Simulation summary

formula	space group	system	theory	calculated band gap [eV]	experiment
AgCd2InO4	I-42m, No. 121	at the lattice parameters of AgZn2InO4	HISS	1.37	-
Tl3H2Br	Immm, No. 71	pressurized to 1.5 GPa	HSE06	0.00	-
B2AsP	P-4m2, No. 115	1/1 SL	BLYP	1.33	-
Hf2CoZnGe2	P3m1, No. 156	-	HISS+SOC	0.00	-
Gd3RbNa2S6	C2/m, No. 12	-	B1WC	2.91	-
h-MgO	P6_3/mmc, No. 194	-	HSE06	5.07	MgO (rocksalt, Fm-3m): band gap = 7.77 eV (300 K)
ordered ZrS1.5Te0.5	P3m1, No. 156	ε_biax = +0.5% in the (0001) plane	LDA	0.00	-
SrCaW2O8	I-4, No. 82	-	B3LYP	6.14	-
CaY2Pt2Au	I4mm, No. 107	-	optB86b-vdW	0.00	-
ordered Ba0.125Sr0.875Ge2	Pm, No. 6	at the lattice parameters of BaSr7Si16	HSE06	0.49	-
HfTiZnGa	I-4m2, No. 119	-	HSE03+SOC	0.00	-
Cu3Au-type HfIr3	-	+2.25% [001]/[110] shear strain	HISS	0.00	-
Zn4As2IBr	I-4, No. 82	ε_biax = +0.8% in the (100) plane	DD-r2SCANH	2.52	-
CdFeSn	P4/nmm, No. 129	-	HSE06	0.00	-
CaZnHf2O6	Imm2	-	r2SCAN	3.95	-
Ca3Al4Zn2	P-62m, No. 189	at the lattice parameters of Ca3Al4Sn2	HSE06	0.00	-